## α-cristobalite SiO₂ (101) with silanol number αOH = 4.9 nm⁻² (single silanols), Hf atom (in C10H10ClHf; bonded to Cl and 10 C, and to O of the surface) of the adsorbed product of the step O-H* + HfCp2Cl2 → O-Hf(C5H5)2Cl* + HCl, coverage = 0.61/nm2
r2SCAN+rVV10 results
remark: the product may have lower forms
Hf-Cl bond distance: 2.47 Å
minimum Hf–C bond length: 2.47 Å
distance from Hf to its farthest bonded C neighbor: 2.53 Å
Hf–O(surf) bond length: 1.96 Å
perpendicular height above the outermost heavy atom of the adsorbate-free substrate: 1.8 Å